{"compound": "GaYSr2O5", "space_group": "P21/c, no. 14", "method": "r2SCAN+U", "density [g/cm³]": 5.08}
{"compound": "Mg4SrO5", "space_group": "Cmc21, no. 36", "method": "r2SCAN", "density [g/cm³]": 3.83, "energy above competing phases [meV/atom]": 72, "cohesive energy [eV/atom]": 5.19}
{"compound": "AlRuVO5", "space_group": "P4/nmm", "method": "r2SCAN+U", "largest atomic moment [μB]": 1.07, "magnetisation [T]": 0.00}
{"compound": "Gd2V2O7", "space_group": "P-1", "method": "r2SCAN+U", "remark": "not an altermagnet", "spin polarisation of a current along its best direction [%]": 0.00, "largest altermagnetic splitting [eV]": 0.00, "mean altermagnetic splitting [eV]": 0.000}
{"compound": "Au4Cu22Pt", "space_group": "F-43m, no. 216", "method": "r2SCAN", "volume [Å³ per atom]": 12.7}
{"compound": "Ir2O3F", "space_group": "Amm2, no. 38", "method": "r2SCAN", "formation energy [eV per atom]": -0.92}
{"compound": "Fe7Co3LiGeO16", "space_group": "R3m, no. 160", "method": "r2SCAN+U", "bulk modulus [GPa]": 159}
{"compound": "Y4B", "space_group": "Cmmm", "method": "r2SCAN", "volume [Å³ per atom]": 29.7}
{"compound": "Th2COTe", "space_group": "P3m1, no. 156", "method": "r2SCAN+rVV10", "density [g/cm³]": 9.26, "energy above competing phases [meV/atom]": 49, "cohesive energy [eV/atom]": 7.15}
{"compound": "V12GaO30", "space_group": "Pmm2, no. 25", "method": "r2SCAN", "remark": "the magnetic order is undecided", "largest atomic moment [μB]": 0.19, "magnetisation [T]": 0.02, "size of the spin polarisation at Fermi level [%]": 56, "lead of parallel spins over the best other order [meV per magnetic atom]": 0.0}
{"compound": "RhSr2O5", "space_group": "Pna21, no. 33", "method": "r2SCAN", "largest atomic moment [μB]": 1.15, "magnetisation [T]": 0.00, "lead of parallel spins over the best other order [meV per magnetic atom]": -6}
{"compound": "Zn2Al2PN5", "space_group": "Cc", "method": "r2SCAN+rVV10", "calculated least direct gap [eV]": 3.49}
{"compound": "SnCdAs", "space_group": "P-3m1, no. 164", "method": "r2SCAN+rVV10", "volume [Å³ per atom]": 29.0}
{"compound": "FeMn2WZr2", "space_group": "Cmcm, no. 63", "method": "r2SCAN", "formation energy [eV per atom]": -0.08}
{"compound": "ordered In0.5Ga0.5O", "space_group": "Amm2, no. 38", "method": "r2SCAN+rVV10", "density [g/cm³]": 6.19, "energy above competing phases [meV/atom]": 53, "cohesive energy [eV/atom]": 4.53, "states at Fermi level [per eV per atom]": 0.06}
{"compound": "GaCuBaP2", "space_group": "P21/c, no. 14", "method": "r2SCAN", "volume [Å³ per atom]": 20.4}